Computed values

Within DFT-HSE06, Al3BAs3P (Cm) (remark: doubtful: it includes the strain energy of another functional's geometry) is found to have a mixing energy relative to Al3BAs4 and Al3BP4 in the Cm structure of -14.13 meV/atom.